Calculated properties

1. Si, Rh_{Si} defect, charge 0, spin 1/2, about C3v symmetry, nucleus: Si with 4 Si at 2.35 to 2.36 Å, 3.79 Å from the atom with the most spin, mean of 3 alike: DD-PBE0 on HSE06 geometries (remark: sensitive to the k-mesh; the isotropic part lacks core polarization) ²⁹Si isotropic hf coupling (Axx + Ayy + Azz)/3 -22.4 MHz, anisotropic part b of the silicon-29 hyperfine interaction (where A∥ = a + 2b) -3.53 MHz